First-principles data

Crystal	Space group	Functional	Remark	Mean electron mass [m_e]
Y2LaScS6	C2/m	r2SCAN	-	0.50
Tl2Ag2SeS	#46	r2SCAN	doubtful	0.19
SnGa4Te7	#7	r2SCAN	doubtful	0.33
NaIBr	#8	HSE06	doubtful	0.33